Simulation summary

NaTlO [Pmmn] by HSE06 (remark: doubtful: it relaxed to a cell whose proportions differ from the given one's by over 8%) -> formation energy from the elements -0.91 eV/atom
CrCoFe6 [I4/mmm] by PET-OMat-S (machine-learned potential) -> formation energy from the elements 0.01 eV/atom
Ba₂LiIn₇ [P4̄m2, no. 115] by PET-OMAD-S (machine-learned potential) -> formation energy from the elements -0.40 eV/atom
Ag₅Al₄ [I4/mmm, no. 139] by PBEsol -> formation energy from the elements -0.06 eV/atom
C₅H₁₀N₂O₂ [C2/c, no. 15] by PBEsol (remark: doubtful: it includes the strain energy of another functional's geometry) -> formation energy from the elements -0.29 eV/atom
Sc₅In₃ [Cmmm, no. 65] by PBEsol -> formation energy from the elements -0.39 eV/atom
Tl5Br4I [C2/m] by OFR2 (remark: doubtful: it includes the strain energy of another functional's geometry) -> formation energy from the elements -0.96 eV/atom
Ga₂SeTe₂ [R3m, no. 160] by rev-vdW-DF2 -> formation energy from the elements -0.23 eV/atom
TiNbNi2Cu [Ama2] by HSE06 -> formation energy from the elements -0.14 eV/atom
NaCuS [P6₃/mmc, no. 194] by PBEsol -> formation energy from the elements -0.68 eV/atom
Rb₂SrCdBi₂ [P4̄m2, no. 115] by HSE06 -> formation energy from the elements -0.62 eV/atom
Ir5Ge [C2/m] by PBEsol -> formation energy from the elements 0.06 eV/atom
Co₂Au₆Ni [Fmmm, no. 69] by PET-OMat-S (machine-learned potential) -> formation energy from the elements 0.13 eV/atom
ZnCuSi2O6 [R3] by MACE-MPA-0 (machine-learned potential) -> formation energy from the elements -2.05 eV/atom
Ti2MnIr2PdSn2 [P-4m2] by r2SCAN -> formation energy from the elements -0.48 eV/atom
Ti₂TaS₆ [C2/m, no. 12] by SevenNet-l3i5 (machine-learned potential) (remark: doubtful: it includes the strain energy of another functional's geometry) -> formation energy from the elements -1.21 eV/atom
MgAl2P2 [P63/mmc] by LDA -> formation energy from the elements -0.47 eV/atom
Mg₄Sb₂N [I4/mmm, no. 139] by LAK -> formation energy from the elements -0.44 eV/atom
C₇H₅BrSe₂ [P2₁, no. 4] by r2SCAN (remark: doubtful: it includes the strain energy of another functional's geometry) -> formation energy from the elements 0.12 eV/atom
Ta4AlSn [I422] by vdW-DF3-opt2 (remark: doubtful: it includes the strain energy of another functional's geometry) -> formation energy from the elements 0.08 eV/atom
MoRu2Zn [Fm-3m] by r2SCAN -> formation energy from the elements -0.11 eV/atom
NbGaF₃ [Pm3̄m, no. 221] by HSE06 -> formation energy from the elements -1.54 eV/atom
Fe₄PdAl₅ [P4/mmm, no. 123] by PBEsol -> formation energy from the elements -0.48 eV/atom
Sr6N2BiSb [Fm-3m] by optB88-vdW (remark: doubtful: it includes the strain energy of another functional's geometry) -> formation energy from the elements -1.07 eV/atom
PbCdTe2 [C2/m] by r2SCAN -> formation energy from the elements -0.44 eV/atom
Sn₃Ge₁₂Si [R3m, no. 160] by r2SCAN+rVV10 -> formation energy from the elements 0.06 eV/atom
CsHg₂TlTe₄ [I222, no. 23] by PET-OMat-S (machine-learned potential) -> formation energy from the elements -0.36 eV/atom
Sc₂MnCdC [P4/mmm, no. 123] by SevenNet-l3i5 (machine-learned potential) -> formation energy from the elements -0.32 eV/atom
CuS₂O₇ [P1̄, no. 2] by SevenNet-l3i5 (machine-learned potential) -> formation energy from the elements -1.08 eV/atom
YAu2GaAl [P4/nmm] by PBEsol -> formation energy from the elements -0.71 eV/atom
Pt₄Fe₄Ga [I4/mmm, no. 139] by PBEsol -> formation energy from the elements -0.21 eV/atom
Sn₂Ge₂Si₃ [R3m, no. 160] by SCAN -> formation energy from the elements 0.13 eV/atom